Simulation summary

Within r2SCAN+rVV10, bis(ethylcyclopentadienyl)ruthenium adsorbed on a full inhibitor layer of diethyl sulfide (bound by Et2S → C2H5S* + C2H5*; 2.2 per nm²) on clean (100)-oriented TiN surface (1.78 nm² supercell) is found to have a shortest distance from the molecule's H to the surface's Ti of 2.46 Å, a Δz of the precursor's Ru from the undisturbed layer's top heavy atom, positive above it of 2.1 Å and a net Bader charge on the adsorbed molecule of -0.01 e. The initial uptake of methoxo(methyl)bis(methylcyclopentadienyl)hafnium with no inhibitor on bare Cu(111) versus α-cristobalite SiO2(101) with 4.9 single silanols per nm² (partial pressure of the precursor: 10 Pa) was studied in transition-state theory on optB88-vdW//r2SCAN+rVV10 (no better than guessing on published processes) (remark: r2SCAN+rVV10 missed its lab check on sticking probabilities; first steps on ideal surfaces, not a film's selectivity; the limits are for a further step that takes 1 s or no time; this approach missed its lab check on selectivity; uptake on Cu(111) may be too high), where its lower limit of log10 of the uptake rate on Cu(111) over that on hydroxylated cristobalite (150 °C) equals -10.3, its lower limit of log10 of the uptake rate on Cu(111) over that on hydroxylated cristobalite (250 °C) equals -9.5, its lower limit of log10 of the uptake rate on Cu(111) over that on hydroxylated cristobalite (350 °C) equals -8.0, its upper limit of log10 of the uptake rate on Cu(111) over that on hydroxylated cristobalite (150 °C) equals -2.1, its upper limit of log10 of the uptake rate on Cu(111) over that on hydroxylated cristobalite (250 °C) equals -2.9 and its upper limit of log10 of the uptake rate on Cu(111) over that on hydroxylated cristobalite (350 °C) equals -2.5. Within rev-vdW-DF2//r2SCAN+rVV10, the reaction Hf(NMe2)4 → HfC8H24N4(H)* (in which the surface's O-H bond parts, with what it took from the surface in brackets; Hf(NMe2)4 = tetrakis(dimethylamido)hafnium) at a full inhibitor layer of butyltrihydroxysilane (bound by Si(nBu)(OH)3 + OH* → SiC4H11O3* + H2O; 4.2 per nm²) on amorphous HfO$_{2}$ surface bearing 6.7 OH groups per nm² (1.19 nm² supercell) (remark: not checked against measurements; from a constrained structure, not a true saddle; one patch of a glass that a learned potential made; the reference layer relaxed to a lower form; the top may be a constrained point on the way into the layer) is found to have a transition-state energy relative to the separated reactants of 0.62 eV. Within transition-state theory on rev-vdW-DF2//r2SCAN+rVV10, the reaction HfCl4 → HfCl3* + Cl* at a full inhibitor layer of butyltrihydroxysilane (bound by Si(nBu)(OH)3 → SiC4H11O3* + ½ H2; 5.4 per nm²) on bare (111) face of copper (cell footprint 1.48 nm², gas pressure set to 10 Pa) (remark: not checked against measurements; from a constrained structure, not a true saddle; includes a rearrangement of the surface; other bonds change too; the reference layer relaxed to a lower form; the top may be a constrained point on the way into the layer; with estimated vibrations) is found to have a log10 of the reverse rate constant in s⁻¹ at 250 °C of 3.9. Within HSE06-D3(BJ)//r2SCAN+rVV10, the reaction RuCp2 → Ru(C5H5)* + C5H5* (opening one of the surface's Si-O bonds; RuCp2 = bis(cyclopentadienyl)ruthenium) on amorphous SiO2 with 4.1 Si-CH3 per nm² (1.45 nm² cell) (remark: r2SCAN+rVV10 missed its lab check on barriers; may include the release of crowding strain; one patch of a glass that a learned potential made; the saddle may be that of another motion; the slab may have a lower form) is found to have an activation barrier from the adsorbed state of 4.63 eV and a transition-state energy relative to the separated reactants of 4.01 eV. The reaction C6H11O* + H2O → C6H12O + OH* at a full inhibitor layer of 3-hexyne (bound by hexyne + H* → C6H11*; 2.7 per nm²) on a-MoO$_{3}$ surface (4.1 OH nm⁻²) representing the native oxide of molybdenum (1.46 nm² supercell) was studied in r2SCAN+rVV10 (remark: one patch of a glass that a learned potential made; the reference surface relaxed to a lower form), where its transition-state Bader charge of the reacting Mo atom equals 2.82 e and its transition-state Bader charge of the reacting H atom equals 0.65 e. The reaction HfCp(NMe2)3 → Hf(C5H5)(NMe2)2* + NMe2* (HfCp(NMe2)3 = (cyclopentadienyl)tris(dimethylamido)hafnium) on (0001) face of ruthenium with atomic oxygen adsorbed in one of every four hcp hollows (2×2 periodicity) (1.01 nm² supercell) was studied in r2SCAN+rVV10 (remark: crowded by its periodic images), where its d$_{TS}$(Hf–N) of the bond cleaved in the reaction equals 2.63 Å and its lower bound on the magnitude of the imaginary vibrational frequency at the transition state equals 213 1/cm. Within transition-state theory on optB88-vdW//r2SCAN+rVV10, the reaction Mo(CO)6 → Mo(CO)5* + CO at a full inhibitor layer of octylphosphonic acid (bound by OctPO3H2 → OctPO3H2*; 4.5 per nm²), less one molecule per cell, on amorphous Al$_{2}$O$_{3}$ surface bearing 7.2 OH groups per nm² (cell footprint 1.11 nm², gas pressure set to 10 Pa) (remark: not checked against measurements; a higher saddle may lie on the way; an unconfirmed saddle; one patch of a glass that a learned potential made; the reference layer relaxed to a lower form; the separated products may be too high; the slab has a lower form; with estimated vibrations) is found to have a log10 of the net turnover frequency in s⁻¹ at 150 °C, neglecting competing reactions of -19.8, a log10 of the net turnover frequency in s⁻¹ at 250 °C, neglecting competing reactions of -16.1 and a log10 of the net turnover frequency in s⁻¹ at 350 °C, neglecting competing reactions of -13.5. Within rev-vdW-DF2//r2SCAN+rVV10, the reaction C2H5S2* + H* → ethanedithiol at a full inhibitor layer of 1,2-ethanedithiol (bound by ethanedithiol + NH2* → C2H5S2* + NH3; 3.4 per nm²) on a-Si$_{3}$N$_{4}$ with an areal density of 4.3 per nm² for NH$_{2}$ and 4.3 per nm² for NH (1.16 nm² supercell) (remark: r2SCAN+rVV10 missed its lab check on layers' densities and losses; its edge-sharing tetrahedra may be unusually reactive; one patch of a glass that a learned potential made; the adsorbed product is no minimum; the reference surface relaxed to a lower form; the slab has a lower form) is found to have a heat of reaction at the DFT energy level (ΔE), to adsorbed products of 2.75 eV and a by-product desorption energy of 0.53 eV. The reaction Ge-H* + MoOCl4 → Ge-MoOCl3* + HCl on hydrogen-passivated Si$_{0.5}$Ge$_{0.5}$(100)-(2×1) surface with a single H on every dimer atom (cell footprint 1.22 nm², gas pressure set to 10 Pa) was studied in transition-state theory on optB88-vdW//r2SCAN+rVV10 (remark: not checked against measurements; one random arrangement of the alloy; with estimated vibrations), where its −k$_{B}$ d ln k$_{des}$/d(1/T) of the gaseous product at 250 °C equals 0.17 eV and its lg(k$_{des}$/s⁻¹) for gaseous product desorption, T = 250 °C equals 12.3. Within transition-state theory on rev-vdW-DF2//r2SCAN+rVV10, the reaction C8H20NSi* + H2O → SiMe2(nBu)(NMe2) + OH* at a full inhibitor layer of butyl(dimethylamino)dimethylsilane (bound by SiMe2(nBu)(NMe2) → SiC8H20N* + ½ H2; 2.0 per nm²) on bare W(110) (1.48 nm² cell, gas at 10 Pa) (remark: r2SCAN+rVV10 missed its lab check on layers' densities and losses) is found to have a −k$_{B}$ d ln k$_{des}$/d(1/T) of the gaseous product at 250 °C of 0.93 eV and a lg(k$_{des}$/s⁻¹) for gaseous product desorption, T = 250 °C of 9.8. Within transition-state theory on rev-vdW-DF2//r2SCAN+rVV10, the reaction Ru(tmm)(CO)3 → C7H5O3Ru* + H* (by C-H scission, and then H2O leaves to the gas; Ru(tmm)(CO)3 = tricarbonyl(trimethylenemethane)ruthenium) at a full inhibitor layer of 3-hexyne (bound by hexyne + H* → C6H11*; 2.8 per nm²), less one molecule per cell, on wurtzite CoO(0001) with 5.7 bridging OH per nm² (a model of cobalt's native oxide) (1.40 nm² cell, gas at 10 Pa) (remark: not checked against measurements; from a constrained structure, not a true saddle; the highest top is that of the by-product's leaving; the true top may be higher; this method nearly closes the oxide's gap; with estimated vibrations) is found to have a log10 of the first-order rate constant for reaction of the adsorbed species, in s⁻¹, at 250 °C of -3.0. The reaction Ru(EtCp)2 → C14H17Ru* + H* (by C-H scission, on the surface's metal atoms; Ru(EtCp)2 = bis(ethylcyclopentadienyl)ruthenium) at a full inhibitor layer of (dimethylamino)trimethylsilane (bound by SiMe3(NMe2) → SiC5H14N* + ½ H2; 2.0 per nm²) on bare W$_{2}$N(001) isostructural with tetragonal β-Mo$_{2}$N (1.46 nm² supercell) was studied in r2SCAN+rVV10 (remark: not checked against measurements; its electronic state is in doubt; the slab has a lower form; the top may be a constrained point on the way into the layer), where its transition-state energy relative to the separated reactants equals 0.47 eV, its activation barrier from the adsorbed state equals 1.53 eV and its E$_{TS}$(inhibited) − E$_{TS}$(uninhibited), each at its best site equals 4.69 eV. H2 adsorbed on amorphous TiO$_{2}$ (4.1 OH nm⁻²) after the ligand exchange O-H* + RuCp2 → O-Ru(C$_{5}$H$_{5}$)* + CpH (1.46 nm² supercell) was studied in r2SCAN+rVV10 (remark: not checked against measurements; includes a rearrangement of the surface; one patch of a glass that a learned potential made), where its adsorption energy of the intact molecule, negative when bound equals -0.39 eV.